First-principles data

crystal; system; method; remark; result
aqueous-phase HBr attack that cleaves the Al–O bond of the Al-silicate model cluster Al(OH)2(H2O)-OSi(OH)3; 3 further explicit waters, etchant at 1 mol/L, its parts already together, a path on which the metal first binds the new group; PBE0-D3(BJ)/SMD//B3LYP-D4; "this method missed its lab check; includes the metal's uptake of water; the metal may hold too few waters; forms with a further bridge, which can be much lower, were left out"; "ΔGRC relative to isolated reactants (T = 25 °C) -31.6 kJ mol⁻¹; Gibbs activation energy ΔG‡ of TS1 measured from the separate reactants (3 H transfers with formation of the Al-Br bond, 25 °C) 7.6 kJ mol⁻¹; ΔG(separated reactants → intermediate) at 25 °C, with the bond still intact and a new ligand other than water on the metal 12.3 kJ mol⁻¹; free energy of the second transition state (Al–O bond breaking) relative to the isolated reactants at 25 °C 27.3 kJ mol⁻¹; ΔG(separated reactants → product complex) at 25 °C -1.2 kJ mol⁻¹"
the aqueous cleavage of the Zn-O bond of Zn(OH)(H2O)2-OSn(OH)3 (a cluster model of an oxide of In, Ga, Zn or Sn, such as IGZO or ITO) by HF2⁻; 3 further explicit waters, etchant at 1 mol/L, a path on which the metal first binds the new group; ωB97M-V/C-PCM//B3LYP-D4; "this method missed its lab check; includes the metal's uptake of water; the metal may hold too few waters; forms with a further bridge, which can be much lower, were left out"; "ΔGRC relative to isolated reactants (T = 25 °C) -98.2 kJ mol⁻¹; G_rel of the 1st TS (forming Zn–F bond, 25 °C, zero at separated reactants) -93.6 kJ mol⁻¹; ΔG for forming the first intermediate, with the bond unbroken and a new non-water ligand on the metal, from the separate reactants at 25 °C -132.0 kJ mol⁻¹; ΔG of TS2 vs. separated reactants (Zn–F formation, 25 °C) -115.0 kJ mol⁻¹; ΔG(IM2) relative to isolated reactants (bond unbroken, new metal-bound group other than H₂O, T = 25 °C) -132.7 kJ mol⁻¹; G(TS3, Zn-O breaking) − ΣG(isolated reactants) at 25 °C -94.4 kJ mol⁻¹"
Si-O bond scission in Si(CH3)(OH)2-OSiH3 (low-k SiCOH cluster model) by aqueous OH⁻ in the presence of N(CH3)4⁺; 3 further explicit waters, etchant at 1 mol/L, its parts already together, associative path; LC-ωPBE-D3(BJ)/SMD//B3LYP-D4; this method missed its lab check; "ΔGRC relative to isolated reactants (T = 25 °C) -16.4 kJ mol⁻¹; G_rel of the 1st TS (forming Si–O bond, 25 °C, zero at separated reactants) 50.0 kJ mol⁻¹; G(adduct intermediate) − G(separated reactants) at 25 °C 30.8 kJ mol⁻¹; free energy of the second transition state (Si–O bond breaking) relative to the isolated reactants at 25 °C 34.1 kJ mol⁻¹; ΔG(separated reactants → product complex) at 25 °C -23.2 kJ mol⁻¹"
SiH-Si + HF2⁻ reaction in water (Si–Si cleavage, (111)-like corner of the H-capped Si10 cage); 3 further explicit waters, etchant at 1 mol/L, associative path; r²SCAN-D4/SMD//B3LYP-D4; this method missed its lab check; "ΔGRC relative to isolated reactants (T = 25 °C) 29.1 kJ mol⁻¹; Gibbs activation energy ΔG‡ of TS1 measured from the separate reactants (2 H transfers with formation of the Si-F bond, 25 °C) 68.8 kJ mol⁻¹; G(adduct intermediate) − G(separated reactants) at 25 °C 61.0 kJ mol⁻¹; ΔG(TS2) vs. separated reactants (Si-Si breaks, H transfer, 25 °C) 119.2 kJ mol⁻¹; ΔG(separated reactants → product complex) at 25 °C -24.0 kJ mol⁻¹"
SiH2(OH)-Si(SiH3)3 + HO2⁻ reaction in water (Si–Si bond oxidation, silicon cluster model); 3 further explicit waters, etchant at 1 mol/L, multistep oxidation; PBE0-D3(BJ)/SMD//B3LYP-D4; this method missed its lab check; "ΔGRC relative to isolated reactants (T = 25 °C) -21.2 kJ mol⁻¹; G_rel of the 1st TS (forming Si–O bond, 25 °C, zero at separated reactants) 24.1 kJ mol⁻¹; G(adduct intermediate) − G(separated reactants) at 25 °C -0.6 kJ mol⁻¹; ΔG(isolated reactants → TS2) at 25 °C (Si-O forms while Si-Si and O-O break in TS2) 5.5 kJ mol⁻¹; ΔG(separated reactants → product complex) at 25 °C -489.5 kJ mol⁻¹"
cleavage of the Hf–O bond by aqueous F⁻ in the Hf(OH)3-OHf(OH)3 cluster model of HfO2; no further explicit waters, etchant at 1 mol/L, a path on which the metal first binds the new group; ωB97M-V/C-PCM//B3LYP-D4; "this method missed its lab check; includes the metal's uptake of water; the metal may hold too few waters; with so few waters the separated reactants lie too high, so the etchant seems too reactive; forms with a further bridge, which can be much lower, were left out"; "ΔGRC relative to isolated reactants (T = 25 °C) -53.9 kJ mol⁻¹; G_rel of the 1st TS (forming Hf–F bond, 25 °C, zero at separated reactants) -36.2 kJ mol⁻¹; ΔG for forming the first intermediate, with the bond unbroken and a new non-water ligand on the metal, from the separate reactants at 25 °C -133.4 kJ mol⁻¹; relative Gibbs energy of TS2 (hydrogen transfer, 25 °C, separated reactants as zero) -10.5 kJ mol⁻¹; ΔG(IM2) relative to isolated reactants (bond unbroken, new metal-bound group other than H₂O, T = 25 °C) -65.1 kJ mol⁻¹; G(TS3, Hf-O breaking) − ΣG(isolated reactants) at 25 °C 0.7 kJ mol⁻¹"
reaction of F⁻ with the GeH(GeH3)2–H cluster model of Ge that breaks the Ge–H bond in water; 4 further explicit waters, etchant at 1 mol/L, direct path with no adduct; r²SCAN-D4/SMD//B3LYP-D4; this method missed its lab check; "ΔGRC relative to isolated reactants (T = 25 °C) 30.5 kJ mol⁻¹; G(TS) − ΣG(isolated reactants) at 25 °C for Ge–F formation and Ge–H scission with H transfer 151.3 kJ mol⁻¹; ΔG(separated reactants → product complex) at 25 °C 47.9 kJ mol⁻¹"
Si–Cl bond-breaking reaction of Si(OH)3-Cl with water in the aqueous phase; 3 further explicit waters, in pure water, associative path; LC-ωPBE-D3(BJ)/SMD//B3LYP-D4; this method missed its lab check; "ΔGRC relative to isolated reactants (T = 25 °C) 6.6 kJ mol⁻¹; G_rel of the 1st TS (forming Si–O bond, 25 °C, zero at separated reactants) 45.0 kJ mol⁻¹; G(adduct intermediate) − G(separated reactants) at 25 °C 24.3 kJ mol⁻¹; free energy of the second transition state (Si–Cl bond breaking) relative to the isolated reactants at 25 °C 27.3 kJ mol⁻¹; ΔG(separated reactants → product complex) at 25 °C -16.7 kJ mol⁻¹"
HF-mediated B–O bond cleavage of [BF2(OH)-OH]⁻ in water; 3 further explicit waters, etchant at 1 mol/L, dissociative path; ωB97M-V/SMD//B3LYP-D4; this method missed its lab check; "ΔGRC relative to isolated reactants (T = 25 °C) 8.4 kJ mol⁻¹; ΔG of INT relative to isolated reactants at 25 °C (bond broken, vacated site empty) 54.0 kJ mol⁻¹; ΔG(separated reactants → product complex) at 25 °C -12.5 kJ mol⁻¹"
aqueous cleavage of the Si-Si bond of SiH2-SiH2 in the ring SiH2(SiH2)3 (a cluster model of amorphous silicon) by water; 3 further explicit waters, in pure water, direct path with no adduct; LC-ωPBE-D3(BJ)/SMD//B3LYP-D4; this method missed its lab check; "ΔGRC relative to isolated reactants (T = 25 °C) 20.9 kJ mol⁻¹; Gibbs energy change ΔG at 25 °C on going from the separate reactants to the first transition state (in which Si–O forms, Si–Si breaks and H is transferred) 105.7 kJ mol⁻¹; Gibbs free energy change from the separated reactants to the bond-cleaved intermediate bearing a new group on the central atom at 25 °C 69.7 kJ mol⁻¹; Gibbs free energy of TS2 (2 H transfers) relative to the separated reactants at 25 °C 67.7 kJ mol⁻¹; ΔG(separated reactants → product complex) at 25 °C -90.0 kJ mol⁻¹"
Si–Si bond cleavage by water in the Si cluster model Si(OH)3-SiH3 in the aqueous phase; 4 further explicit waters, in pure water, associative path; DLPNO-CCSD(T)/CBS//B3LYP-D4 plus ωB97M-V/SMD solvation; this method missed its lab check; "ΔGRC relative to isolated reactants (T = 25 °C) 13.8 kJ mol⁻¹; G(adduct intermediate) − G(separated reactants) at 25 °C 58.5 kJ mol⁻¹; G(TS2) − G(separated reactants) for Si–Si breaking with 2 H transfers at 25 °C 106.3 kJ mol⁻¹; ΔG(separated reactants → product complex) at 25 °C -92.7 kJ mol⁻¹"
aqueous cleavage of the Si-C bond of Si(OH)3-CH2NH2 (a cluster model of a low-k film, as made or after a plasma) by HF2⁻; 3 further explicit waters, etchant at 1 mol/L, associative path; r²SCAN-D4/SMD//B3LYP-D4; this method missed its lab check; "ΔGRC relative to isolated reactants (T = 25 °C) -33.7 kJ mol⁻¹; G_rel of the 1st TS (forming Si–F bond, 25 °C, zero at separated reactants) -1.9 kJ mol⁻¹; G(adduct intermediate) − G(separated reactants) at 25 °C -15.7 kJ mol⁻¹; G(TS2) − ΣG(isolated reactants) for Si–C bond breaking with H transfer at 25 °C 75.7 kJ mol⁻¹; ΔG(separated reactants → product complex) at 25 °C -136.1 kJ mol⁻¹"